{"formula": "tetragonal LuSi₂TaO₈", "sg": "No. 82", "case": "Vac_Si⁰ (site 1 of 2), 24-atom cell", "xc": "PBE", "theoretical maximum gap around the Fermi energy [eV]": 3.013, "theoretical HOMO-LUMO gap [eV]": 0.674}
{"formula": "hexagonal InGa₃N₄", "sg": "No. 186", "case": "Nᵢ⁰, 48-atom cell", "xc": "PBEsol", "net μ_spin per cell [Bohr magnetons]": 1, "largest single-site spin moment (m_max) [Bohr magnetons]": 0.217}